Simulation summary

K2Sc4O7 (P-31m) was studied in PBE, where its heat of formation equals -3.02 eV atom⁻¹.
Within PBE, Cd2 P2 Sr1 (P-3m1) is found to have a net magnetic moment μ of 0.00 μ_B/atom.
Within r2SCAN, K4 Na1 O4 Tl1 (I222) is found to have a mean atomic volume of 19.3 Å3/atom.
Within r2SCAN, Ga1 Li7 Si2 (R-3m) is found to have a D_calc of 1.98 g/cc, an energy relative to competing phases of 1 meV atom⁻¹, a cohesive energy of 2.62 eV atom⁻¹ and an electronic DOS g(E_F) of 0.15 per eV per atom.
Ge1 K1 La1 Se4 (P21) was studied in PBE, where its calculated smallest direct band-gap energy E_g,dir equals 1.66 eV.
Within r2SCAN, YCuPb (P63mc) is found to have a mean atomic volume of 22.4 Å3/atom.
NaBO2 (R-3m) was studied in r2SCAN, where its D_calc equals 2.06 g/cc, its energy relative to competing phases equals 164 meV atom⁻¹ and its cohesive energy equals 5.51 eV atom⁻¹. Experimentally, NaBO2 (R-3c) has a density of 2464 kg/m³ (298 K).
Fe6 O18 Sr5 (Immm) was studied in r2SCAN, where its net magnetic moment μ equals 0.77 μ_B/atom.
Within HSE06, Ga1 Lu3 O6 (R-3) is found to have a heat of formation of -3.23 eV atom⁻¹.
YFeCo (Imma) was studied in PBEsol, where its mean atomic volume equals 15.1 Å3/atom.
Ag1 In1 Se2 (R-3m) was studied in HSE06, where its calculated smallest direct band-gap energy E_g,dir equals 0.37 eV, its D_calc equals 6.97 g/cc and its energy relative to competing phases equals 114 meV atom⁻¹. As measured, Ag1 In1 Se2 (chalcopyrite, I-42d) has a band gap of 1.2 eV (298 K) and a density of 5.81 g/cm³ (X-ray).
B6 Gd1 (Pm-3m) was studied in PBE, where its bulk modulus equals 169 GPa. Experimentally, B6 Gd1 (Pm-3m) has a bulk modulus of 190 GPa (single crystal, 298 K, X-ray compression).
Within r²SCAN+rVV10, Ba4SbCl5 (Immm) is found to have a net magnetic moment μ of 0.00 μ_B/atom.
Within r2SCAN, TlWCl5 (C2/m) is found to have a heat of formation of -1.05 eV atom⁻¹.
Within PBE with spin-orbit coupling, by independent particles and with the shift to HSE06's gap, where absorption reaches 1 per μm, I6 Mg2 Zr1 (P3m1) (gap: HSE06, wavelength: 589, thickness: 500) is found to have an E(α = 1 μm⁻¹) with SOC of 1.12 eV.
CsTaB2O6 (Pmn21) was studied in r²SCAN+rVV10, where its net magnetic moment μ equals 0.00 μ_B/atom.
In2 Te3 (Imm2) was studied in HSEsol, where its net magnetic moment μ equals 0.00 μ_B/atom.
Pt2HfAl (P63/mmc) was studied in r2SCAN, where its mean atomic volume equals 17.6 Å3/atom.
MnFe2HfO6 (R3) was studied in r²SCAN+U, where its D_calc equals 6.62 g/cc.
Ag3 P1 Se4 (I-42m) was studied in r²SCAN+rVV10, where its net magnetic moment μ equals 0.00 μ_B/atom.
Within PBE, Cs1 F6 Lu1 Pb1 (P21) is found to have a mean atomic volume of 19.4 Å3/atom.
Within r2SCAN, Ru1 Te1 V1 (F-43m) is found to have a highest magnetic moment on any atom of 1.33 Bohr magnetons, a magnetic polarization J of 0.21 T, an absolute spin polarisation at the Fermi level of 100 % and a magnetic energy difference ΔE = E_other − E_FM (lowest-energy other order) of 31 meV per magnetic atom.
Co2 Fe1 Sb2 Ti2 (P-4m2) was studied in r²SCAN+rVV10, where its mean atomic volume equals 15.1 Å3/atom.
Within r²SCAN+U, Cd1 Mn2 O3 (Imm2) is found to have a D_calc of 5.26 g/cc and an energy relative to competing phases of 45 meV atom⁻¹.